[DFT (LDA)] TaCu5 (110) in P4/mmm, No. 123, 5.7-Å-thick slab (remark: doubtful): N(E) within ~0.2 eV of EF = 0.515 states/eV per atom
[DFT (LDA)] TaNb2Mo3 (110) in P4/mmm, No. 123, 6.8-Å-thick slab: N(E) within ~0.2 eV of EF = 1.151 states/eV per atom
[DFT (PBEsol)] AlB2-type hafnium diboride (11-20), 9.4-Å-thick slab: N(E) within ~0.2 eV of EF = 0.475 states/eV per atom
[DFT (PBEsol)] alpha-Sr2VO4: N(E) within ~0.2 eV of EF = 0.324 states/eV per atom, spin polarisation near the Fermi level = 82.46 %, maximum local spin moment = 0.632 μB
[MS-B86bl] Mg3PdZn (110) in C2/m, No. 12, 8.7-Å-thick slab (remark: doubtful): N(E) within ~0.2 eV of EF = 0.398 states/eV per atom
[r2SCAN+SOC] Ir5InGa4 in P4/mmm, No. 123: N(E) within ~0.2 eV of EF = 0.250 states/eV per atom
[DFT (PBEsol)] ScAuAgGa (110) in F-43m, No. 216, 6.9-Å-thick slab (remark: doubtful: the cells may differ in a second way, such as a distortion that only some of them made, so their differences needn't come from the stated change): N(E) within ~0.2 eV of EF = 0.590 states/eV per atom
[MGGAC] HfFeRhAl in F-43m, (110) surface, 10.8 Å film: N(E) within ~0.2 eV of EF = 0.263 states/eV per atom, spin polarisation near the Fermi level = -10.60 %, maximum local spin moment = 2.389 μB
[hybrid DFT (HSE06)] Au5Cu (10-10) in P-62m, No. 189, 17.0-Å-thick slab: N(E) within ~0.2 eV of EF = 0.238 states/eV per atom
[DFT (r2SCAN)] CaMgIn in Pnma, (001) surface, 8.7 Å film: N(E) within ~0.2 eV of EF = 0.845 states/eV per atom
[DFT (LDA)] Zr2TaFe in P4mm, No. 99: N(E) within ~0.2 eV of EF = 1.115 states/eV per atom, mean Fermi speed = 2.597 10⁵ m/s, spin polarisation near the Fermi level = 1.78 %, maximum local spin moment = 0.776 μB
[hybrid DFT (HSE06)] SrRhBi (010) in P21/m, No. 11, 11.3-Å-thick slab: N(E) within ~0.2 eV of EF = 0.467 states/eV per atom
[vdW-DF2] Sc3Rh (010) in Pnma, No. 62, 8.4-Å-thick slab: N(E) within ~0.2 eV of EF = 1.444 states/eV per atom
[hybrid DFT (HSE06)] Ir6Zn5Ge in Cmmm, (010) surface, 6.4 Å film: N(E) within ~0.2 eV of EF = 0.343 states/eV per atom
[DFT (r2SCAN)] Mg3Ga in Pm-3m, (111) surface, 7.5 Å film: N(E) within ~0.2 eV of EF = 0.345 states/eV per atom
[DFT (r2SCAN)] Hf3ZrN3 (11-20) in R3m, No. 160, 8.0-Å-thick slab: N(E) within ~0.2 eV of EF = 0.458 states/eV per atom
[DFT (r2SCAN)] CaRhSb2 (101) in P4/nmm, No. 129, 7.9-Å-thick slab (remark: doubtful): N(E) within ~0.2 eV of EF = 0.230 states/eV per atom
[GAM] Ti2TaNbC4 (110) in P4mm, No. 99, 6.6-Å-thick slab: N(E) within ~0.2 eV of EF = 0.240 states/eV per atom
[vdW-DF] Nb4V2C3, film with its surfaces parallel to the (10-10) planes, approximately 9 Å in thickness, {11-20}-oriented in the parent hexagonal frame, tungsten in place of the outermost niobium: N(E) within ~0.2 eV of EF = 0.741 states/eV per atom, spin polarisation near the Fermi level = -5.64 %, maximum local spin moment = 0.523 μB
[DFT (PBEsol)] ZrTaW2C4 (100) in P21/m, No. 11, 11.9-Å-thick slab: N(E) within ~0.2 eV of EF = 0.488 states/eV per atom
[AM05] RuRh3, film with its surfaces parallel to the (100) planes, film thickness ~8 Å: N(E) within ~0.2 eV of EF = 1.701 states/eV per atom
[HISS] ScAgAs2, film with its surfaces parallel to the (101) planes, approximately 11 Å thick, indexed in the ordered unit cell, with Cd on the outermost Ag sites (remark: doubtful): N(E) within ~0.2 eV of EF = 0.191 states/eV per atom
[BLYP] LaZrCu (001) in Cmcm, No. 63, 9.9-Å-thick slab: N(E) within ~0.2 eV of EF = 1.181 states/eV per atom
[DFT (r2SCAN)] iron diboride, film with its surfaces parallel to the (10-10) planes, about 10 Å thick, with ruthenium in place of the outermost iron: N(E) within ~0.2 eV of EF = 0.321 states/eV per atom